Computed values

Q: What does DFT-PBEsol give for monoclinic C6 Ga2 In3 Tl3 [Pm]?
A: The formation energy per atom is 1.15 eV/atom.

Q: What does DFT-HSE06 give for tetragonal Co4 Zn1 [I4/m] (remark: doubtful: it includes the strain energy of another functional's geometry)?
A: The formation energy per atom is -0.07 eV/atom.

Q: What does HSE06+D3(BJ) give for orthorhombic Ge1 Se1 Te1 [Pmm2] (remark: doubtful: it includes the strain energy of another functional's geometry)?
A: The formation energy per atom is -0.09 eV/atom.

Task: estimate the DFT-r2SCAN result for monoclinic Bi3 P6 Sb5 Se2 [Cm] (remark: doubtful: it relaxed to a cell whose proportions differ from the given one's by over 8%).
Answer: formation energy per atom 0.07 eV/atom

Q: What does DFT-HSE06 give for W2Co3 [Fdd2] (remark: doubtful: it includes the strain energy of another functional's geometry)?
A: The formation energy per atom is 0.61 eV/atom.

Q: What does vdW-DF-cx give for monoclinic Cl4 Cu1 [C2/m] (remark: doubtful)?
A: The formation energy per atom is -0.57 eV/atom.

Q: What does DFT-r2SCAN give for LaPdSn [Pnma]?
A: The formation energy per atom is -0.98 eV/atom.

Q: What does rMS-RPBEl give for tetragonal Ca1 Cd1 Mg2 Se4 [I4/mmm]?
A: The formation energy per atom is -1.18 eV/atom.

Task: estimate the vdW-DF2 result for monoclinic ordered GaSe0.375S0.625 [Cm] (remark: doubtful: it includes the strain energy of another functional's geometry).
Answer: formation energy per atom -0.64 eV/atom

Task: estimate the r²SCAN+D4+SOC result for Ga5Al7 [C2/m] (remark: doubtful: it includes the strain energy of another functional's geometry).
Answer: formation energy per atom 0.08 eV/atom

Task: estimate the PET-OMat-S (machine-learned potential) result for tetragonal Fe1 Ni1 Pt2 [I-4m2].
Answer: formation energy per atom -0.18 eV/atom

Q: What does PET-OMat-S (machine-learned potential) give for triclinic ordered LiAl0.5Ga0.5Te0.5Se1.5 [P1]?
A: The formation energy per atom is -0.92 eV/atom.

Q: What does MS-PBEl give for tetragonal ordered Zr0.5Ti0.5V2Ge2 [P4/m] (remark: doubtful: it includes the strain energy of another functional's geometry)?
A: The formation energy per atom is -0.45 eV/atom.

Task: estimate the BEEF-vdW result for rhombohedral Ag2 Br6 Ru1 [R-3].
Answer: formation energy per atom -0.49 eV/atom

Q: What does DFT-HSE06 give for Sc2Mn2PbSi [Imma]?
A: The formation energy per atom is -0.41 eV/atom.

Task: estimate the PET-OMat-S (machine-learned potential) result for monoclinic N1 Ta1 V2 [C2/m].
Answer: formation energy per atom -0.76 eV/atom